beta-molybdenum monoboride (#63) / r2SCAN / DOS(EF): 0.43 per eV per atom
NiIrSe4 (P2/m) / r2SCAN+rVV10 / DOS(EF): 0.33 per eV per atom
Ta3IrAl2C (Fd-3m) / r2SCAN / DOS(EF): 0.31 per eV per atom
SrRh2Zn2 (I4/mmm) / r2SCAN / DOS(EF): 0.41 per eV per atom
Ca₄Au₅Ge₃ (#8) / r2SCAN / DOS(EF): 0.35 per eV per atom
ordered BaMg₀.₇₅Zn₀.₂₅ (#25) / r2SCAN / DOS(EF): 0.87 per eV per atom
Zr5AgIn3 (P63/mcm) / r2SCAN / DOS(EF): 0.94 per eV per atom
Sc₂IrGe₂ (#12) / r2SCAN / DOS(EF): 0.41 per eV per atom
ScTi9N9 (P-1) / r2SCAN / DOS(EF): 0.40 per eV per atom
EuCdBi₂ (#139) / r2SCAN+rVV10 / DOS(EF): 0.42 per eV per atom
Zr₃Co₂IrGa₃ (#189) / r2SCAN / DOS(EF): 0.61 per eV per atom
Ba8RhPtAu2 (P2/m) / r2SCAN / DOS(EF): 0.47 per eV per atom
Mn₂Au₈Al (#12) / r2SCAN / DOS(EF): 0.27 per eV per atom
VCu₄ZnAl₂ (#123) / r2SCAN / DOS(EF): 0.28 per eV per atom
La₅Bi₄S (#71) / r2SCAN+rVV10 / DOS(EF): 0.31 per eV per atom
YZn₂Sn₂ (#63) / r2SCAN / DOS(EF): 0.26 per eV per atom
ZrPd5 (Cmmm) / r2SCAN / DOS(EF): 0.30 per eV per atom
ScHf2Al6 (P6/mmm) / r2SCAN / DOS(EF): 0.33 per eV per atom
YCoC₂ (#63) / r2SCAN / DOS(EF): 0.11 per eV per atom
Dy₄CoCd (#216) / r2SCAN / DOS(EF): 0.71 per eV per atom
SrCu₂GaSi (#44) / r2SCAN / DOS(EF): 0.36 per eV per atom
LaMo₂B₆ (#71) / r2SCAN / DOS(EF): 0.33 per eV per atom
ZnSc₄N₂S (#187) / r2SCAN / DOS(EF): 0.50 per eV per atom
LaCu₂Al₂ (#139) / r2SCAN / DOS(EF): 0.57 per eV per atom
Ag₄Zn (#12) / r2SCAN / DOS(EF): 0.26 per eV per atom
BaLaPdS₃ (#63) / r2SCAN+rVV10 / DOS(EF): 0.72 per eV per atom
thorium monoantimonide (#225) / r2SCAN+rVV10 / DOS(EF): 0.73 per eV per atom
AgGaAl5 (P4/mmm) / r2SCAN / DOS(EF): 0.41 per eV per atom
TaMo2Fe9 (R-3m) / r2SCAN / DOS(EF): 0.80 per eV per atom
Ni₂PtCu (#119) / r2SCAN / DOS(EF): 0.79 per eV per atom
Pd₅Zn₂ (#15) / r2SCAN / DOS(EF): 0.38 per eV per atom
Ba₆IrAg₂ (#14) / r2SCAN / DOS(EF): 0.68 per eV per atom